First-principles data

cubic BN (F-43m) doped with Ge on 6.25% of the N sites (5.3×10²¹ cm⁻³) (without spin-orbit coupling, r2SCAN cell size and shape kept as before doping, periodically spaced neutral dopants, local point group -43m) was studied in HSE06 on r2SCAN geometries (remark: not checked against measurements; another form is close in energy, and other methods may prefer it; its carriers are neither clearly free nor bound; the valence band edge is ill-defined), where its calculated mean energy of the second-lowest majority-spin impurity band in the gap (above the valence band edge) equals 1.75 eV, its calculated bottom of the second-lowest majority-spin impurity band in the gap (above the valence band edge) equals 1.42 eV, its calculated top of the second-lowest majority-spin impurity band in the gap (above the valence band edge) equals 2.11 eV, its filling of the second-lowest majority-spin impurity band in the gap equals 100 %, its share on Ge of the second-lowest majority-spin impurity band in the gap equals 32 % and its share on Ge's neighbors of the second-lowest majority-spin impurity band in the gap equals 26 %.
Within TASK on r2SCAN geometries, β-Ga2O3 (C2/m) with 8.33% V occupancy of the Ga sublattice (N_V = 3.2×10²¹ cm⁻³) (ordered array of neutral impurities, 6 nearest-neighbor O, pure host's r2SCAN lattice, spin-orbit coupling neglected) (remark: not checked against measurements) is found to have a calculated mean energy of the second-lowest majority-spin impurity band in the gap (above the valence band edge) of 2.68 eV, a calculated bottom of the second-lowest majority-spin impurity band in the gap (above the valence band edge) of 2.63 eV, a calculated top of the second-lowest majority-spin impurity band in the gap (above the valence band edge) of 2.73 eV, a filling of the second-lowest majority-spin impurity band in the gap of 100 %, a share on V of the second-lowest majority-spin impurity band in the gap of 86 % and a share on V's neighbors of the second-lowest majority-spin impurity band in the gap of 9 %.
Within HSE06 on r2SCAN geometries, AlSb (F-43m) at a substitutional O doping level of 5.4×10²⁰ cm⁻³ (Sb-site dopant fraction x = 3.12%) (periodic charge-neutral dopants, lattice of the undoped crystal from vdW-corrected r2SCAN (rVV10), site point group 3m, no spin-orbit coupling) (remark: not checked against measurements) is found to have a calculated mean energy of the second-lowest majority-spin impurity band in the gap (above the valence band edge) of 1.65 eV, a calculated bottom of the second-lowest majority-spin impurity band in the gap (above the valence band edge) of 1.34 eV, a calculated top of the second-lowest majority-spin impurity band in the gap (above the valence band edge) of 1.77 eV, a filling of the second-lowest majority-spin impurity band in the gap of 0.0 %, a share on O of the second-lowest majority-spin impurity band in the gap of 3 % and a share on O's neighbors of the second-lowest majority-spin impurity band in the gap of 26 %.
Within DFT-r2SCAN, cubic SiC (3C, F-43m) with 6.25% of the carbon atoms replaced by thallium (3.0×10²¹ cm⁻³) (periodic dopants in the neutral charge state, lattice vectors of the r2SCAN-relaxed undoped host, spin-orbit effects omitted) (remark: not checked against measurements; the valence band edge is ill-defined) is found to have a calculated mean energy of the second-lowest majority-spin impurity band in the gap (above the valence band edge) of 1.54 eV, a calculated bottom of the second-lowest majority-spin impurity band in the gap (above the valence band edge) of 1.10 eV, a calculated top of the second-lowest majority-spin impurity band in the gap (above the valence band edge) of 1.99 eV, a filling of the second-lowest majority-spin impurity band in the gap of 83 %, a share on Tl of the second-lowest majority-spin impurity band in the gap of 30 % and a share on Tl's neighbors of the second-lowest majority-spin impurity band in the gap of 24 %.
MgZnO2, Pmc2₁ phase, with 12.5% of Mg replaced by Mo (2.6 × 10^21 cm^-3) (ordered alloy, periodic array of neutral dopants, at the undoped r2SCAN lattice, site symmetry 1, no spin-orbit coupling) was studied in TASK on r2SCAN geometries (remark: not checked against measurements; the host is distorted throughout the cell; another form is close in energy, and other methods may prefer it), where its calculated mean energy of the second-lowest majority-spin impurity band in the gap (above the valence band edge) equals 2.50 eV, its calculated bottom of the second-lowest majority-spin impurity band in the gap (above the valence band edge) equals 2.44 eV, its calculated top of the second-lowest majority-spin impurity band in the gap (above the valence band edge) equals 2.55 eV, its filling of the second-lowest majority-spin impurity band in the gap equals 100 %, its share on Mo of the second-lowest majority-spin impurity band in the gap equals 67 % and its share on Mo's neighbors of the second-lowest majority-spin impurity band in the gap equals 19 %.
Within DFT-r2SCAN, InAlP2 (space group P-4m2) in which C replaces 3.12% of the In atoms (3.4×10²⁰ cm⁻³) (ordered alloy, charge-neutral dopants repeated periodically, cell at the pristine-host r2SCAN lattice, dopant site symmetry m (Cs), spin-orbit omitted) (remark: not checked against measurements; another form is close in energy, and other methods may prefer it) is found to have a calculated mean energy of the second-lowest majority-spin impurity band in the gap (above the valence band edge) of 1.74 eV, a calculated bottom of the second-lowest majority-spin impurity band in the gap (above the valence band edge) of 1.46 eV, a calculated top of the second-lowest majority-spin impurity band in the gap (above the valence band edge) of 1.94 eV, a filling of the second-lowest majority-spin impurity band in the gap of 0.0 %, a share on C of the second-lowest majority-spin impurity band in the gap of 12 % and a share on C's neighbors of the second-lowest majority-spin impurity band in the gap of 26 %.